- alpha-elemental tin (Fd-3m), (001) face, 9.8-Å-thick slab passivated with hydrogen: PBE+D3(BJ) calculated Eg 0.79 eV; vs observed: bulk Sn (α, Fd-3m): band gap 0.0 eV (0 K)
- gamma-magnesium silver antimonide: DFT-PBEsol density of states N(E) averaged over approximately EF ± 0.4 eV 0.154 states/eV per atom